## Pt(c-CCHCHCHCH)(CH<sub>3</sub>)<sub>3</sub> adsorbate on the (111) facet of Pt
rev-vdW-DF2 results
remark: an adsorbate's ring lies on the surface, and has nearly left its metal; a pose with a barely broken bond is lower; some starts fell apart, so it may be short-lived
shortest Pt-Pt bond length at the adsorbate/surface interface: 2.68 Å
shortest adsorbate-to-substrate C–Pt bond distance: 2.06 Å
maximum Pt-C bond length within the adsorbate: 2.20 Å
d<sub>max</sub>(C-C) within the adsorbate: 1.51 Å